Computed values

According to r2SCAN+U, FFeO$_{3}$Se (P2$_{1}$/c, #14) has an average Bader charge of Fe of 2.03 e, an average Bader charge of Se of 2.17 e, an average Bader charge of O of -1.15 e and an average Bader charge of F of -0.75 e.

According to r²SCAN, CaInPd$_{4}$Zn$_{2}$ (R$\bar{3}$m, #166) has an average Bader charge of Ca of 1.32 e, an average Bader charge of Pd of -0.65 e, an average Bader charge of Zn of 0.29 e and an average Bader charge of In of 0.69 e.

According to r2SCAN+rVV10, CsNaTl2I4 (P2/m) has an average Bader charge of Cs of 0.78 e, an average Bader charge of Na of 0.89 e, an average Bader charge of Tl of 0.60 e and an average Bader charge of I of -0.72 e.

According to r²SCAN, As$_{3}$Mn$_{2}$ (C2/m, #12) has an average Bader charge of Mn of 0.86 e and an average Bader charge of As of -0.57 e.

According to r²SCAN, HfPPt$_{5}$ (P4/mmm, #123) has an average Bader charge of Hf of 2.04 e, an average Bader charge of Pt of -0.46 e and an average Bader charge of P of 0.24 e.

At the r²SCAN level, IrMgNi (Imma, #74) shows an average Bader charge of Mg of 1.64 e, an average Bader charge of Ni of -0.26 e and an average Bader charge of Ir of -1.38 e.

According to r²SCAN, Ca2Pd3AuSi4 (P-4m2) has an average Bader charge of Ca of 1.43 e, an average Bader charge of Pd of -0.77 e, an average Bader charge of Au of -1.04 e and an average Bader charge of Si of 0.12 e.

According to r²SCAN, La3Ni3Si (C2/m) has an average Bader charge of La of 1.20 e, an average Bader charge of Ni of -1.03 e and an average Bader charge of Si of -0.50 e.

At the r²SCAN level, Ca$_{3}$Mn$_{2}$N$_{4}$ (Pnna, #52) shows an average Bader charge of Ca of 1.44 e, an average Bader charge of Mn of 1.17 e and an average Bader charge of N of -1.66 e.

According to r²SCAN, Br$_{6}$O$_{4}$SiSr$_{5}$ (C2/c, #15) has an average Bader charge of Sr of 1.63 e, an average Bader charge of Si of 3.28 e, an average Bader charge of O of -1.63 e and an average Bader charge of Br of -0.81 e.

At the r²SCAN level, AsO$_{6}$RbU (C2/c, #15) shows an average Bader charge of Rb of 0.90 e, an average Bader charge of U of 3.10 e, an average Bader charge of As of 2.88 e and an average Bader charge of O of -1.15 e.

According to r²SCAN, Pd$_{7}$Pt$_{2}$ (P$\bar{3}$1m, #162) has an average Bader charge of Pd of 0.04 e and an average Bader charge of Pt of -0.15 e.

At the r²SCAN level, Ca$_{4}$In$_{16}$Ni$_{3}$ (P4/mmm, #123) shows an average Bader charge of Ca of 1.30 e, an average Bader charge of Ni of -0.53 e and an average Bader charge of In of -0.22 e.

At the r²SCAN level, AlSb$_{4}$SnZr$_{10}$ (I422, #97) shows an average Bader charge of Zr of 0.96 e, an average Bader charge of Al of -0.85 e, an average Bader charge of Sn of -1.91 e and an average Bader charge of Sb of -1.71 e.

At the r2SCAN+rVV10 level, CaPu$_{2}$Te$_{4}$ (I$\bar{4}$2d, #122) shows an average Bader charge of Ca of 1.46 e, an average Bader charge of Pu of 1.56 e and an average Bader charge of Te of -1.15 e.

According to r²SCAN, BaAu2In (P63/mmc) has an average Bader charge of Ba of 1.35 e, an average Bader charge of Au of -0.88 e and an average Bader charge of In of 0.41 e.